First-principles data

Q: What does r2SCAN+rVV10 give for a capacitor at V = 0 (film: wurtzite Al0.75Sc0.25N (0001), both electrodes: NiSi2 (111) with Si termination) (8 cation planes thick, ordered alloy with zigzag chains of the rarer cation, fluorite-type NiSi2 strained to fit the film, abrupt single-domain model) (remark: not checked against measurements)?
A: The P_⊥(mid-film)/P_⊥(bulk) is 99 %.

Q: What does PBEsol on HSE06 geometries give for a nitrogen–lithium defect pair (N(O)–Li(Zn)) in IGZO [P2/m, No. 10] (Ga and Zn ordered in rows, charge -1, spin 1/2, on the O site with 2 Ga and 2 Zn at a mean 2.03 Å, about Cs symmetry, nucleus: O with 1 Ga at 2.00 Å and 3 In at 2.19 to 2.21 Å, 2.79 Å from the atom with the most spin, mean of 2 alike)?
A: The isotropic part of the ¹⁷O hyperfine tensor is -5.47 MHz, the anisotropic part b of the ¹⁷O hyperfine interaction (A∥ = a_iso + 2b) is -5.12 MHz, the ¹⁷O C_Q is -1.02 MHz and the ∫(ρ↑ − ρ↓) dV over the atom's Voronoi cell is 0.029 electrons.

Q: What does ωB97X-D3(BJ) give for gaseous As(tBu)Cl2⁺ (doublet, cation of: (tert-butyl)dichloroarsine)?
A: The ZPVE is 3.387 eV.

Task: estimate the r2SCAN+rVV10 result for Pt_2 adsorbed on O-for-N substituted TiN(111) (the next N layer fully replaced by O) (lowest-energy flat-lying configuration) (remark: an idealized termination).
Answer: smallest Pt-Pt separation within the cluster 2.45 Å, nearest-neighbour distance to surface O 1.95 Å, net atomic charge summed over the cluster, Bader method 0.21 e, total Hirshfeld spin moment of the cluster 0.0 Bohr magnetons and E_adh, frozen free-cluster reference (positive = bound) 1.74 eV

Q: What does r2SCAN+rVV10 give for an m-ZrO2 (100) slab in vacuum (P21/c, 8 cation layers) (adsorbate-free) (remark: not checked against measurements)?
A: The average nearest-neighbour bond length in cation plane 1 counted inwards from the surface (mean of upper and lower faces) is 2.086 Å, the average nearest-neighbour bond length in cation plane 2 counted inwards from the surface (mean of upper and lower faces) is 2.139 Å, the average nearest-neighbour bond length in cation plane 3 counted inwards from the surface (mean of upper and lower faces) is 2.144 Å and the average nearest-neighbour bond length in cation plane 4 counted inwards from the surface (mean of upper and lower faces) is 2.143 Å.

Q: What does HSE06 on r2SCAN+rVV10 geometries give for a free-standing (100) film of 6 cation layers cut from monoclinic (P21/c) HfO2 (2×1 cell, bare) (remark: not checked against measurements; the k-mesh can miss a band edge)?
A: The energy from the valence band maximum to the vacuum level (average of both surfaces) is 8.28 eV, the electron affinity referenced to the mean vacuum level of the two surfaces is 3.02 eV and the computed E_gap (counting any surface states) is 5.25 eV.

Task: estimate the RPBE//rev-vdW-DF2 result for TaI5* + AlCl3* -> AlCl3I* + TaI4* on Al-terminated Al3Ta (110) (remark: this method puts whole depositions too far uphill).
Answer: reaction energy E_rxn, non-interacting separate adsorbates -0.51 eV

Q: What does optB88-vdW give for H2O on unpassivated C54-TiSi2(001) (intact molecule, surface coverage 0.64 nm^-2) (remark: not checked against measurements; the thin slab distorts; the surface is metastable, as it has a lower form)?
A: The adsorption energy E_ads (negative = exothermic) is -0.97 eV.

Task: estimate the CCSD(T)//ωB97X-D3(BJ) result for the gas-phase ion-pair formation e⁻ + AlMe(OSiMe3) → AlMe⁺ + OSiMe3⁻ + e⁻ (remark: not checked against measurements).
Answer: thermochemical threshold at 0 K 9.07 eV

Task: estimate the rev-vdW-DF2 result for the splitting of surface-bound CHNH into surface-bound HCN and one hydrogen adatom on the nickel/silicon-terminated (010) face of NiSi (b the shortest axis, c the longest) (remark: not checked against measurements).
Answer: reaction energy E_rxn, non-interacting separate adsorbates 0.29 eV

Q: What does HSE06 ΔSCF on r2SCAN geometries give for an O atom (neighbours Ga at 1.90 Å (which has 5 O), Ga at 1.99 Å (5 O), In at 2.22 Å (6 O), In at 2.37 Å (6 O)) in non-crystalline In–Ga–Zn oxide with [In]:[Ga]:[Zn] = 2:3:1 (sample 2, generated by quenching, no defect introduced) (remark: not checked against measurements; a learned potential made the glass)?
A: The O 1s chemical shift in binding energy, referenced to the average of all O sites in the defect-free film is 0.56 eV.

Task: estimate the binary-encounter-Bethe (BEB) theory on Hartree-Fock orbitals with an ωB97M-V threshold result for gaseous AlCl2(AsH3) (name: (arsine)dichloroaluminium) (remark: not checked against measurements).
Answer: total electron-impact ionization cross section at 8 eV 0.149 Å², total electron-impact ionization cross section at 10 eV 0.602 Å², total electron-impact ionization cross section at 12 eV 1.04 Å², total electron-impact ionization cross section at 15 eV 2.88 Å², total electron-impact ionization cross section at 20 eV 6.59 Å² and total electron-impact ionization cross section at 30 eV 11.1 Å²

Q: What does r2SCAN-D4//ωB97X-D3(BJ) give for gas-phase negative ion formation via e⁻ + SiHCl2 → SiCl2⁻ + H (remark: not checked against measurements)?
A: The thermochemical threshold at 0 K is 0.87 eV.

Task: estimate the RPBE + dilute-defect thermodynamics with r2SCAN vibrations result for interstitial zirconium (Zr(i)) in Zr4Al3 [P6/mmm, No. 191] (non-split, open-site interstitial, lowest E_f of those found) (remark: not checked against measurements).
Answer: lg c_d at thermal equilibrium, 400 °C, stoichiometric material, c_d per lattice site -33.2, log10 of the equilibrium defect site fraction (per lattice site) at 400 °C, 0.2 at.% Al excess -36.1 and log10 of the equilibrium defect site fraction (per lattice site) at 400 °C, 0.2 at.% Zr excess -30.2

Q: What does ωB97M-V with measured sublimation enthalpies and rev-vdW-DF2's formation energy of the solid give for the reaction 2 [Al(CH3)2Cl]2(g) + NiCl2(g) → NiAl(s) + 3 Al(CH3)Cl2(g) + 5 CH3(g) (remark: this method missed its lab check)?
A: The ΔH_rxn(298 K) is 7.04 eV.

Task: estimate the HISS result for an As dangling bond (backed by one As, one Ga and one In) with added H near the interface of Al2O3 on As-terminated In0.5Ga0.5As(001) (0.9 Å deep in In0.5Ga0.5As, interface 1, top As-terminated In0.5Ga0.5As(001)/Al2O3 interface) (remark: one site in one model; a lower structure may be missing; not checked against measurements).
Answer: passivation reaction energy relative to H2 molecules, with the Fermi level at In0.5Ga0.5As midgap (negative if exothermic) -0.57 eV

Task: estimate the RPBE//r2SCAN+rVV10 result for the reaction HF(g) → HF(surface, split or whole) on HF/β-Ga2O3(010) (reconstructed, initially bare, HF coverage 15.3 nm⁻²) (1.37 nm² supercell) (remark: not checked against measurements; a rebuilt layer, which a real surface needn't reach).
Answer: mean energy change of the reaction on going from zero to this coverage -0.85 eV and average reaction energy from 10.2 per nm² to this coverage -0.53 eV

Q: What does r2SCAN+rVV10 give for a wurtzite-phase Al0.67Sc0.33N(0001) film with top and bottom TiN(001) electrodes shorted together (monodomain ordered-alloy ferroelectric (zigzag minority-cation chains) 8 cation layers thick, B1 TiN constrained to its in-plane lattice, abrupt interfaces) (remark: not checked against measurements; the electrode is strained by up to 5.6%)?
A: The out-of-plane strain at the film center relative to bulk with the same in-plane lattice parameters is -0.8 %.

Task: estimate the PBEsol result for the band of the Si-O stretch of O bonded to Hf and Si (mixed with the motion of the slab's own bonds; one mode per cell) at the reacting site after the step HfCl4 → HfCl3* + Cl* on bare α-quartz SiO2(0001), closed by siloxane bridges (1.4 nm² surface cell) (remark: not checked against measurements; the product may have lower forms).
Answer: infrared band strength per cell for out-of-plane polarisation 200 km/mol

Task: estimate the PBEsol result for Sr/Zr co-substituted wurtzite AlN with cation-site fractions of 4.17% Sr and 4.17% Zr (fully relaxed Al44Sr2Zr2N48 supercell, one special quasi-random structure).
Answer: low-frequency dielectric constant for E ⊥ c, clamped cell 9.08 and static dielectric constant along c at fixed strain 11.70

Q: What does r2SCAN on HSE06 geometries give for interstitial titanium (Ti(i)) in 4H-silicon carbide [P63mc, No. 186] (4H polytype, charge 0, spin 1, about Cs symmetry, nucleus: Si with 4 C at 1.80 to 1.98 Å and 1 Ti at 2.20 Å, 2.2 Å from the atom with the most spin) (remark: the ground state is unsure; the isotropic part lacks core polarization)?
A: The isotropic HFCC of ²⁹Si is 12.4 MHz and the ²⁹Si anisotropic hyperfine parameter b (with A∥ = a + 2b) is -0.88 MHz.

Task: estimate the CCSD(T)//PBE0-D3(BJ) result for the gas-phase reaction InCl2(OMe) → InCl2 + OMe (remark: not checked against measurements).
Answer: bond dissociation enthalpy, ΔH_298 287.3 kJ mol⁻¹

Q: What does rev-vdW-DF2 give for the reaction Mo(N(CH3)2)N* → MoN* + N(CH3)2* on Mo/N-terminated β-Mo2N(001) (remark: this method puts whole depositions too far uphill)?
A: The reaction energy E_rxn, non-interacting separate adsorbates is 0.76 eV.

Q: What does HSE06 (relaxed in HSE06) give for fluorine incorporated in place of oxygen in an amorphous oxide of In, Ga and Zn in the atomic ratio 4:2:3 (parent site O, CN = 4: Zn (1.94 Å), In (2.12, 2.24, 2.28 Å)) (remark: a learned potential made the glass; not checked against measurements; one site in one model)?
A: The E_c − ε(+/−) is -0.43 eV.

Q: What does PBE0-D3(BJ) give for gaseous CuCl(NCMe) (NCMe: acetonitrile)?
A: The μ is 10.96 D, the orbital energy of the HOMO is -6.71 eV, the computed HOMO/LUMO gap, ΔE_H-L is 5.76 eV, the zero point energy is 127.1 kJ mol⁻¹, the entropy at 298 K and standard pressure is 334 J/(mol K) and the harmonic wavenumber of the most intense infrared absorption is 1456 1/cm.

Task: estimate the scalar-relativistic r2SCAN result for the Ti–Pb pair (neutral atoms, isolated) (lowest state found, V(r)/(Z_1Z_2e²/4πε_0r)) (remark: not checked against measurements; r2SCAN's free Ti atom has a configuration that isn't the lowest in CCSD(T); lacks spin-orbit coupling, which matters here).
Answer: screening function at an interatomic distance of 1.6 Å 0.00104, screening function at an interatomic distance of 1.8 Å 0.000476, screening function at an interatomic distance of 2 Å 0.000166, screening function at an interatomic distance of 2.2 Å -1.46e-05 and screening function at an interatomic distance of 2.4 Å -0.000119

Q: What does r2SCAN-D4//ωB97X-D3(BJ) give for the gas-phase dissociative electron attachment e⁻ + HfCp2F → HfCp2 + F⁻ (remark: not checked against measurements; a ground state's spin is unsure)?
A: The thermochemical threshold at 0 K is 3.55 eV.

Task: estimate the PBEsol on r2SCAN+rVV10 geometries result for the W(110)/wz-AlN(0001)/W(110) heterostructure under short-circuit conditions (12 cation layers, mismatch taken up by straining the bcc W, abrupt interfaces, no domain walls) (remark: the same calculation in r2SCAN+rVV10 missed its lab check; includes any change in the interface's bonding).
Answer: ferroelectric modulation of the electron barrier height (polarisation away from minus towards the electrode) -0.81 eV

Q: What does ωB97M-V//ωB97X-D3(BJ) give for the gas-phase dissociation V(SH)3⁺ → V(SH)2⁺ + SH (remark: not checked against measurements; unsure, as CCSD(T) disagrees)?
A: The D(0 K) is 2.40 eV.

Task: estimate the HSE06 result for O substituting for S in free-standing monolayer 2H-MoS2 (remark: a lower bound, as the guest's own compounds aren't counted; not checked against measurements).
Answer: defect formation energy in the neutral charge state, Mo-rich limit, O2 gas as the O reservoir -2.48 eV and defect formation energy in the neutral charge state, S-rich limit, O2 gas as the O reservoir -1.01 eV

Task: estimate the PBEsol result for wz-GaN with a cation-site Sc concentration of 58.3% (no applied stress, one quasirandom Sc28Ga20N48 supercell, single-domain homogeneous reversal by way of the h-BN-type structure) (remark: the same calculation in r2SCAN+rVV10 missed its lab check; real films switch at far lower fields).
Answer: intrinsic coercive field from the maximum slope of the switching path, forward 3.4 MV/cm and intrinsic coercive field from max. dE/dP along the path, backward switching 3.1 MV/cm

Q: What does HSE06+rVV10 on r2SCAN+rVV10 geometries give for one W atom on free-standing pristine monolayer 1H-WSe2, at 2% biaxial tension (remark: not checked against measurements; the top is a crossing of two electronic states; assumes that the spin changes freely; a lower state that displaces an atom of the sheet isn't counted)?
A: The through-plane migration barrier across the sheet from the deepest site is 3.52 eV.